Calculated properties

At the DFT (PBEsol) level, the band of the C-H stretch of CH bonded to two C and Ru (4 modes per cell) at the reacting site before the step O-H* + O-Ru(EtCp)* → (O)2Ru* + EtCpH (earlier: Ru(EtCp)(dmpd) binds at O-H and loses dmpd as Hdmpd; dmpd = 2,4-dimethylpentadienyl) on OH-terminated amorphous SiO2 (4.1 OH nm⁻²) (1.5 nm² surface cell) (remark: not checked against measurements; one small patch, and a learned potential made the glass; rough, from few k-points) shows an IR intensity per cell summed over both in-plane directions of 4.7 km/mol.